{"compound": "MnNiGe", "space_group": "Pnma, No. 62", "system": "(001) surface, 10.5 Å thick", "method": "r²SCAN", "net moment [μB/atom]": 1.23}
{"compound": "Fe8Sn", "space_group": "I4/mmm, No. 139", "system": "(001) surface, 5.3 Å thick", "method": "r²SCAN", "net moment [μB/atom]": 2.50}
{"compound": "RbDyO2", "space_group": "R-3m, No. 166", "system": "(11-20) surface, 3.5 Å thick", "method": "r²SCAN", "net moment [μB/atom]": 1.25}
{"compound": "CoPt3Cu2", "space_group": "Pmm2", "system": "(110) surface, 4.3 Å film", "method": "HSE06", "net moment [μB/atom]": 0.52}
{"compound": "FeCo4Al5", "space_group": "P4/mmm", "method": "LDA", "net moment [μB/atom]": 0.01}
{"compound": "MnAl2Ge", "space_group": "Cmcm, No. 63", "method": "PBEsol+SOC", "net moment [μB/atom]": 0.09}
{"compound": "BaMnPF", "space_group": "P4/nmm, No. 129", "method": "r²SCAN", "net moment [μB/atom]": 1.21}
{"compound": "Rb3NiO2", "system": "(100) film, about 9 Å thick, with K for the outermost Rb", "method": "PBEsol", "remark": "doubtful", "net moment [μB/atom]": 0.17}